According to hybrid DFT (HSE06), interstitial O in cubic BaO₃Sn has a trap level E_t − E_v (0/+) of 0.56 eV and a trap depth E_c − E_t (0/+) of 1.95 eV.
At the r²SCAN+rVV10 with HSE06 band edges level, a substitutional Fe impurity at the B site in hexagonal BN shows a trap level E_t − E_v (0/+) of 1.24 eV, a trap depth E_c − E_t (0/+) of 4.28 eV, a trap level E_t − E_v (-/0) of 3.73 eV, a trap depth E_c − E_t (-/0) of 1.78 eV, a trap level E_t − E_v (2-/-) of 4.92 eV and a trap depth E_c − E_t (2-/-) of 0.60 eV.
At the hybrid DFT (HSE06) level, Ho on La's site in La4Bi2S9 (Pnma) (site 4c at 0.05 0.25 0.24) (remark: 4f levels left out) shows a trap level E_t − E_v (0/2+) of 0.37 eV and a trap depth E_c − E_t (0/2+) of 1.33 eV.
According to r²SCAN+rVV10 with HSE06 band edges, a substitutional F impurity at the O site in triclinic C₁₇H₁₇ClN₂O₃ (P1̄, triclinic) (crystallographic site 2i, (x, y, z) = (0.21, 0.91, 0.35)) has a trap level E_t − E_v (0/+) of 1.01 eV, a trap depth E_c − E_t (0/+) of 2.47 eV, a trap level E_t − E_v (-/0) of 2.05 eV and a trap depth E_c − E_t (-/0) of 1.43 eV.
According to hybrid DFT (HSE06), a substitutional Mg impurity at the Ga site in monoclinic CuGaSeTe (Cc, monoclinic) has a trap level E_t − E_v (-/0) of 0.04 eV and a trap depth E_c − E_t (-/0) of 1.32 eV.
According to hybrid DFT (HSE06), a H interstitial in orthorhombic FOY (Pnma, orthorhombic) has a trap level E_t − E_v (-/+) of 3.81 eV and a trap depth E_c − E_t (-/+) of 2.84 eV.
According to hybrid DFT (HSE06), a substitutional Si impurity at the Ga site in monoclinic lithium gallium tungsten oxide LiGaW₂O₈ (P2/c, monoclinic) (remark: further charges may be stable) has a trap level E_t − E_v (0/+) of 3.91 eV and a trap depth E_c − E_t (0/+) of 0.78 eV.
At the hybrid DFT (HSE06) level, interstitial F in alpha-AlF₆Li₃ shows a trap level E_t − E_v (0/+) of 1.25 eV, a trap depth E_c − E_t (0/+) of 9.44 eV, a trap level E_t − E_v (-/0) of 2.76 eV and a trap depth E_c − E_t (-/0) of 7.93 eV.
According to DD-RSH-CAM, O vacancy in Sm(IO3)3 (P21/c) (site 4e at 0.23 0.21 0.83) (remark: further charges may be stable; 4f levels left out) has a trap level E_t − E_v (+/2+) of 2.64 eV, a trap depth E_c − E_t (+/2+) of 3.82 eV, a trap level E_t − E_v (0/+) of 2.99 eV and a trap depth E_c − E_t (0/+) of 3.47 eV.
According to DD-RSH-CAM, P vacancy in Ca3Al2P4 (C2/c) (site 8f at 0.16 0.09 0.94) has a trap level E_t − E_v (2+/3+) of 0.17 eV, a trap depth E_c − E_t (2+/3+) of 1.95 eV, a trap level E_t − E_v (+/2+) of 0.24 eV, a trap depth E_c − E_t (+/2+) of 1.88 eV, a trap level E_t − E_v (0/+) of 1.54 eV and a trap depth E_c − E_t (0/+) of 0.58 eV.
According to hybrid DFT (HSE06), a substitutional As impurity at the Se site in monoclinic OsSbSe (P2₁/c, monoclinic) (remark: further charges may be stable) has a trap level E_t − E_v (-/0) of 0.28 eV and a trap depth E_c − E_t (-/0) of 1.51 eV.
According to r²SCAN with HSE06 band edges, a vacant F site in monoclinic barium zinc gallium fluoride BaZnGaF₇ (P2₁/c, monoclinic) (Wyckoff 4e, x = 0.02, y = 0.52, z = 0.73) (remark: further charges may be stable) has a trap level E_t − E_v (-/+) of 5.33 eV and a trap depth E_c − E_t (-/+) of 2.08 eV.
According to hybrid DFT (HSE06), a pair made of a substitutional C impurity at the O site and a substitutional W impurity at the In site in bixbyite In₂O₃ (remark: C_O–W_In(+5) has rearranged away from the named sites; the host may rearrange around C_O–W_In(+5); C_O–W_In(+5) may not be converged; a level of C_O–W_In may be missing) has a trap level E_t − E_v (3+/5+) of 1.27 eV and a trap depth E_c − E_t (3+/5+) of 1.34 eV.
At the r²SCAN with HSE06 band edges level, interstitial Ti in monoclinic MgO₁₀P₂Ti₂ (P2₁/c, monoclinic) (remark: further charges may be stable) shows a trap level E_t − E_v (3+/4+) of 1.90 eV, a trap depth E_c − E_t (3+/4+) of 3.17 eV, a trap level E_t − E_v (2+/3+) of 2.45 eV and a trap depth E_c − E_t (2+/3+) of 2.62 eV.
At the hybrid DFT (HSE06) level, a substitutional N impurity at the O site in triclinic B₁₀O₂₁Pb₆ (P1̄, triclinic) (crystallographic site 2i, (x, y, z) = (0.26, 0.68, 0.89)) (remark: further charges may be stable) shows a trap level E_t − E_v (-/0) of 1.77 eV and a trap depth E_c − E_t (-/0) of 2.59 eV.
According to r²SCAN+rVV10 with HSE06 band edges, a substitutional La impurity at the Ba site in monoclinic Ba₂GaGeN (P2₁/m, monoclinic) (Wyckoff 2e, x = 0.2, y = 0.25, z = 0.96) has a trap level E_t − E_v (0/+) of 0.37 eV and a trap depth E_c − E_t (0/+) of 0.01 eV.